| Crystal | Space group | System | Functional | Result |
|---|---|---|---|---|
| (010) Zr5FePt2 surface | Pbam, orthorhombic | 10.3 Å film | r2SCAN+rVV10 | theoretical bandgap 0.00 eV |
| (100) TiTa2Si2 surface | P4/mbm, tetragonal | 6.6 Å film | DFT-r2SCAN | mean NN distance 2.516 angstrom; slab thickness between the outermost nuclei 5.159 angstrom; separation of the closest pair of atoms 2.439 angstrom |
| ordered RbNaCdTe1.5Se0.5 | Pm, monoclinic | - | DFT-PBEsol | average volume per atom 33.6 Å³/atom |
| Cm3CdO4 | R-3m | - | HSE12 | maximum atom-resolved spin moment 6.573 μ_B |